Computed values

1. LaNi4Cu (F-43m), Cd substituting for Cu, 1 in 4: HSEsol density of states within about 0.4 eV of the Fermi level 0.523 states/eV per atom
2. orthorhombic Fe₂CaC₂ (Fddd): PBEsol density of states within about 0.4 eV of the Fermi level 0.364 states/eV per atom